Simulation summary

crystal, system, method, remark, result
"parallel bilayer CdCl₂/SnSe₂ with CdCl₂ uppermost, stacking halfway between AbC AbC and AbC BcA (sites lettered from the bottom, anions in capitals)", "sites lettered from the bottom, anions in capitals, strained to a common lattice", rev-vdW-DF2, not checked against measurements, electrostatic potential step (vacuum above minus below) 63.2 mV
sublimation Ga2(CH2SiMe3)4(dmae)2(s) → Ga2(CH2SiMe3)4(dmae)2(g) (CH2SiMe3 has SMILES C[Si](C)(C)[CH2-]), "molecular crystal, space group C2/c, 2 formula units per primitive cell, hypothetical packing copied from the In analogue", r2SCAN+rVV10//rev-vdW-DF2, the same calculation in rev-vdW-DF2 missed its lab check on differences between like compounds, static sublimation energy (no vibrations) 172.8 kJ/mol; sublimation enthalpy at 298 K (estimated as the static energy minus 2RT) 167.8 kJ/mol
RuAl(110) with 9.0 F per square nanometre adsorbed on its terrace, "etch step *RuF3 + *F → RuF4(g) (the Ru is an adatom, and takes F from the terrace), 1.00 nm² cell", r2SCAN+rVV10, not checked against measurements; includes a rearrangement of the surface; its electronic state is in doubt; other bonds change too; r2SCAN+rVV10's magnetism here may be an artefact; the open-shell product is less sure, desorption energy of the gaseous product 4.34 eV
ZnO (P63mc) with Lu on 1.39% of the Zn sites (5.9×10²⁰ cm⁻³), "periodic array of neutral dopants, at the undoped r2SCAN lattice, no spin-orbit coupling", TASK on r2SCAN geometries, not checked against measurements, shift of the valence band edge on doping (aligned at the host's cores) -0.016 eV; spectral weight kept by the valence band edge 96 %; share of the valence band edge on Lu 0.0 %; shift of the conduction band edge on doping (aligned at the host's cores) -0.019 eV; spectral weight kept by the conduction band edge 99 %; share of the conduction band edge on Lu 0.9 %